First-principles data

We ran transition-state theory on ωB97M-V//r²SCAN+rVV10 on the reaction O-[C3H9Si]* + HfCl4 → O-HfCl3* + [C3H9Si]Cl at a full inhibitor layer of (dimethylamino)trimethylsilane (bound by SiMe3(NMe2) + H* → SiC3H9* + C2H7N; 2.5 per nm²) on OH-terminated α-cristobalite SiO$_{2}$(101) (single silanols, 4.9 OH/nm²) (A = 1.63 nm², P = 10 Pa) (remark: not checked against measurements; with estimated vibrations) and found that its base-10 logarithm of the per-site net rate in s⁻¹ at 150 °C, assuming no competing reactions is -11.3.